DFT results

Within r²SCAN, a (10-11)-oriented surface of Al1 Gd2 Ru3 (P63/mmc, #194) is found to have a surface energy per unit area of 1.71 J m⁻².
A (111)-oriented surface of ω-IrCu2Al7 was studied in r²SCAN, where its surface energy per unit area equals 1.42 J m⁻².
Within r²SCAN, the (130) surface of Mn2Rh (Cmcm) is found to have a surface energy per unit area of 1.94 J m⁻².
Within r²SCAN, the (1-11) surface of Na4WO5 (P-1) is found to have a surface energy per unit area of 0.60 J m⁻².
A (10-10)-oriented surface of Li2 Pt1 (P6/mmm, #191) was studied in r²SCAN, where its surface energy per unit area equals 0.79 J m⁻².
Within r²SCAN, the (13-3) surface of Ga2TeSe2 (Cc) is found to have a surface energy per unit area of 0.38 J m⁻².
A (20-1)-oriented surface of Ca4 Ge4 In3 (C2/m, #12) was studied in r2SCAN+rVV10, where its surface energy per unit area equals 0.77 J m⁻².
Within r²SCAN, a (111)-oriented surface of Al8 As7 Bi1 (F-43m, #216) (remark: may be polar) is found to have a surface energy per unit area of 1.09 J m⁻².
Within r²SCAN, a (302)-oriented surface of Ba1 S4 Y2 (Pnma, #62) is found to have a surface energy per unit area of 0.81 J m⁻².
Within r²SCAN, a (011)-oriented surface of Ca3 Mo1 O6 (P21/c, #14) is found to have a surface energy per unit area of 1.10 J m⁻².
A (01-15)-oriented surface of Hf4 N5 Zr1 (R3m, #160) was studied in r²SCAN, where its surface energy per unit area equals 2.09 J m⁻².
Within r2SCAN+rVV10, a (10-12)-oriented surface of N2 S1 Sc3 (P63/mmc, #194) is found to have a surface energy per unit area of 1.80 J m⁻².
Within r²SCAN, the (001) surface of stannite Cu2ZnSiTe4 (I-42m) (remark: may be polar) is found to have a surface energy per unit area of 0.91 J m⁻².
Within r²SCAN, a (110)-oriented surface of La2 Nb1 O10 Rb1 Ti2 (P4mm, #99) is found to have a surface energy per unit area of 1.17 J m⁻².
Within r²SCAN, a (10-15)-oriented surface of Cd1 N2 W1 (P63/mmc, #194) is found to have a surface energy per unit area of 1.18 J m⁻².
Within r2SCAN+rVV10, a (100)-oriented surface of Ag1 In1 Se4 Sn1 (I-4, #82) is found to have a surface energy per unit area of 0.51 J m⁻².
Within r2SCAN+rVV10, the (20-1) surface of Ag2InGaTe2Se2 (C2) is found to have a surface energy per unit area of 0.42 J m⁻².
A (13-1)-oriented surface of Cu1 Sb3 Sn2 (Cc, #9) was studied in r2SCAN+rVV10, where its surface energy per unit area equals 0.62 J m⁻².
A (10-10)-oriented surface of Co12 P7 Ti2 (P-6, #174) was studied in r²SCAN, where its surface energy per unit area equals 2.05 J m⁻².
A (001)-oriented surface of Ag1 Al1 Ge1 Se4 (I-4, #82) was studied in r2SCAN+rVV10, where its surface energy per unit area equals 0.69 J m⁻².
Within r²SCAN, a (107)-oriented surface of Ba3 O7 Sr4 (Immm, #71) is found to have a surface energy per unit area of 0.47 J m⁻².
Within r²SCAN, a (210)-oriented surface of Be3 Se4 Zn1 (P-43m, #215) is found to have a surface energy per unit area of 0.68 J m⁻².
Within r²SCAN, the (121) surface of LaY5Cu4 (P4/m) is found to have a surface energy per unit area of 1.08 J m⁻².
The (100) surface of Ti2Pt (Fd-3m) was studied in r²SCAN, where its surface energy per unit area equals 2.16 J m⁻².
A (201)-oriented surface of N1 P2 V5 (Pbam, #55) was studied in r²SCAN, where its surface energy per unit area equals 1.61 J m⁻².
Within r²SCAN, a (110)-oriented surface of As3 Ga5 Se3 (Cm, #8) (remark: may be polar) is found to have a surface energy per unit area of 0.66 J m⁻².
A (10-14)-oriented surface of B2 Ca3 Rh7 (R-3m, #166) was studied in r²SCAN, where its surface energy per unit area equals 1.57 J m⁻².
A (10-10)-oriented surface of Cu3 Pt2 Tb1 (P6/mmm, #191) was studied in r²SCAN, where its surface energy per unit area equals 1.69 J m⁻².
Within r2SCAN+rVV10, a (10-1)-oriented surface of Bi3 Pr1 Se6 (P21/m, #11) is found to have a surface energy per unit area of 0.36 J m⁻².
The (120) surface of Ca5Al2Bi6 (Pbam) was studied in r2SCAN+rVV10, where its surface energy per unit area equals 0.53 J m⁻².
Within r²SCAN, a (112)-oriented surface of scheelite-type ScVO4 (I41/a, #88) is found to have a surface energy per unit area of 0.91 J m⁻².
Within r²SCAN, a (20-21)-oriented surface of Hg3 Li1 (P63/mmc, #194) is found to have a surface energy per unit area of 0.38 J m⁻².